We ran PBEsol on ordered MgMo<sub>0.75</sub>W<sub>0.25</sub>N<sub>2</sub> in Imm2 and found that its hole mass (harmonic mean over directions) is 0.400 m_e and its energy of mixing from MgMoN2 and MgWN2 in the P63/mmc structure is -1.592 meV/atom.

We ran r²SCAN on a substitutional vanadium impurity at the Al site in C11b Cr<sub>2</sub>Al (1 in every 9 substituted) and found that its substitution energy is 0.2 eV.

When the (110) surface of Ti2TaIr in P4/mmm (8.7 Å film) is calculated with v2-sregTM, the density of states within about 0.2 eV of the Fermi level is 0.910 states/eV per atom.

When ordered Na<sub>0.25</sub>Li<sub>0.75</sub>N<sub>3</sub> in C2/m is calculated with r²SCAN, the density is 1.938 g/cm³, the mean distance to the nearest neighbour is 1.446 Å, the lattice constant a is 9.830 Å, the lattice constant b is 6.720 Å, the lattice constant c is 6.487 Å and the β of the conventional cell is 122.1 °.

When the Zr<sub>Y</sub> defect in double perovskite Ba<sub>2</sub>YOsO<sub>6</sub> (1 in every 4 substituted) is calculated with r²SCAN (remark: not the ground state), the lattice constant a is 8.334 Å, the mean distance from the doped site to its 6 nearest neighbours is 2.127 Å and the change in volume per atom is -1.508 %.

We ran r²SCAN on the C<sub>O</sub> defect (site 5 of 5) in yttrium oxyorthogermanate (Y<sub>2</sub>GeO<sub>5</sub>) in C2/c (1 in every 20 substituted) and found that its net spin moment of the cell is 2 μB and its largest spin moment on one atom is 1.042 μB.

When the (110) surface of TiPt2Cu in P4/mmm (11.4 Å film) is calculated with TM (remark: doubtful: it includes the strain energy of another functional's geometry), the surface energy is 1.9 J/m2.

We ran r²SCAN on a (001)-oriented surface of Au1 Ba1 Sc1 Te3 in P2<sub>1</sub>/m (9.6 Å slab) and found that its calculated smallest direct gap is 1.028 eV.

When Ag2 Co1 Cu6 Ni6 in Fmm2 is calculated with r²SCAN, the calculated band gap is 0.0 eV.

When a (110)-oriented surface of Sb1 Sc2 Te1 in P4/mmm (11.6 Å slab) is calculated with r²SCAN+SOC (remark: doubtful: it includes the strain energy of another functional's geometry), the surface energy is 0.4 J/m2.

We ran LDA on a 2D sheet of Cd1 Cl2 S1 Sn1 in Cmcm (1L nanosheet) and found that its cleavage energy is 0.4 J/m2.

We ran PET-OMAD-S (machine-learned potential) on a (001)-oriented surface of Ag1 Ba4 Ge1 in C2/c (12.3 Å slab) and found that its surface energy is 0.3 J/m2.

When the In<sub>Sn</sub> defect (next to 1 Ge and 3 Sn) in ordered Sn<sub>0.5</sub>Ge<sub>0.25</sub>Si<sub>0.25</sub> in P6<sub>3</sub>mc (1 in every 16 substituted) is calculated with BLYP (remark: doubtful), the density of states within about 0.4 eV of the Fermi level is 0.188 states/eV per atom.

When the neutral Sc<sub>Pd</sub> defect (next to 3 Mg, 6 Pd, 4 Sc and 1 Sn) in Mg1 Pd4 Sc2 Sn1 in R-3m (32 atoms/cell) is calculated with r²SCAN, the density of states within about 0.4 eV of the Fermi level is 0.485 states/eV per atom.

When Al1 Hf1 Pd6 in P4/mmm is calculated with r²SCAN, the lattice constant a is 3.944 Å and the lattice constant c is 7.794 Å.

When the neutral V<sub>Tl</sub> defect in Sm1 Tl1 in Pm-3m (32 atoms/cell) is calculated with r²SCAN (remark: doubtful), the net spin moment of the cell is 94.32 μB.

When a (110)-oriented surface of ordered Sc<sub>0.4</sub>In<sub>0.4</sub>Ga<sub>0.2</sub>N in C2/m (12.1 Å slab) is calculated with AM05, the calculated smallest direct gap is 0.761 eV.

When the neutral H<sub>i</sub> defect in Nb1 O12 Sc6 in R-3 (38 atoms/cell) is calculated with HSE06, the density of states within about 0.4 eV of the Fermi level is 0.388 states/eV per atom.

When Al1 La1 Lu2 O6 in Pmn2<sub>1</sub> is calculated with r²SCAN+D3(BJ), the mean electron effective mass is 0.48 m_e.

When As1 Fr1 Na2 S4 in I-42m is calculated with HSE06, the calculated widest gap near the Fermi level is 3.318 eV and the calculated gap between filled and empty levels is 3.318 eV.

When the Mn<sub>Co</sub> defect in Co1 Ge1 Pd1 in P-62m (1 in every 9 substituted) is calculated with PBEsol (remark: not the ground state), the substitution energy is -0.5 eV.

When C1 Si4 in C2 is calculated with r²SCAN, the lattice constant a is 11.01 Å, the lattice constant b is 4.995 Å and the lattice constant c is 7.843 Å.

We ran r²SCAN on the Ta<sub>W</sub> defect in Al1 Mo2 W1 in P4<sub>2</sub>/mmc (1 in every 8 substituted) and found that its density of states within about 0.4 eV of the Fermi level is 0.394 states/eV per atom.

When the Ru<sub>Ti</sub> defect (site 1 of 2) in Ni3Ti-type TiPd<sub>3</sub> (1 in every 12 substituted) is calculated with r²SCAN, the density of states within about 0.4 eV of the Fermi level is 0.385 states/eV per atom, the spin polarisation near the Fermi level is 2.33 %, the net spin moment of the cell is 4.171 μB and the largest spin moment on one atom is 2.489 μB.